Simulation summary

Crystal & Space group & Case & Functional & Remark & Formation energy [eV per atom] & observed \\
\hline
h-MgO & - & - & WC & - & -2.8 & MgO (periclase, Fm-3m): formation enthalpy = -601.7 kJ/mol (298 K, coarse crystals) \\
MoW$_3$O$_{12}$ & P4 & - & PBE & - & -2.1 & - \\
Al$_4$GaP$_5$ & Imm2 & - & PBEsol & - & -0.5 & - \\
NbTa$_5$N$_6$ & Pmm2 & - & LDA & doubtful: it includes the strain energy of another functional's geometry & -1.6 & - \\
YLu$_2$N$_3$ & Immm & - & optB88-vdW & - & -2.1 & - \\
C14 Cr$_2$Ti & P6$_3$/mmc & - & PBEsol & - & -0.1 & - \\
TiSi$_2$C$_3$ & P3m1 & - & PET-OMat-S (machine-learned potential) & - & -0.2 & - \\
HgAgAsS$_3$ & Cc & - & PET-OMAD-S (machine-learned potential) & - & -0.2 & - \\
Al$_3$AsSb$_2$ & Imm2 & - & PBE & - & -0.3 & - \\
AuCdSn2 & P-6m2 & P-6m2 order with 25% unlike pairs & PBE & - & 0.0 & - \\
HfCrO5 & Pm & - & PBE & doubtful & -2.2 & - \\
Ni$_5$PtFe$_2$ & P4/mmm & - & PET-OMat-S (machine-learned potential) & - & -0.1 & - \\
NiCo$_2$Ir & P3m1 & - & MACE-MPA-0 (machine-learned potential) & - & 0.1 & - \\
SnHfS$_4$ & R$\bar{3}$m & - & LDA & doubtful: it includes the strain energy of another functional's geometry & -0.8 & - \\
thiospinel Co$_2$NiS$_4$ & - & - & LDA & - & -0.7 & - \\
FeMnLi$_2$O$_4$ & I$\bar{4}$m2 & - & PBE & - & -1.7 & - \\